DFT results

| Crystal | Space group | Functional | Theoretical electronic band gap [eV] |
|---|---|---|---|
| Ca3CdZnAs2S2 | P21/m, #11 | DD-RSH-CAM with spin-orbit coupling | 1.89 |
| AuSeO3 | P-1, #2 | HSE | 2.17 |
| Cs2ThRu4Si2P2 | I4/mmm, #139 | HSE | 0.00 |
| Zr7N8 | Fmm2, #42 | DFT-LDA | 0.00 |
| Y3Pt4Ge6 | P21/m, #11 | r²SCAN | 0.00 |
| Mg7Zn3O10 | Pmmn, #59 | HSE | 4.51 |
| Na6BaHf2Ti6O20 | R-3 | r²SCAN+U | 3.90 |
| LiZnSiO3(OH) | P21, #4 | HSE | 5.61 |
| CsCu2Sb | P4/nmm | vdW-DF3-opt2 | 0.00 |
| CaY6ThC10 | P2/m, #10 | r²SCAN | 0.00 |
| K2Hg3C22 | Cmmm | r²SCAN | 0.00 |
| NaSrScZrZn6 | R3m, #160 | r²SCAN+rVV10 | 0.00 |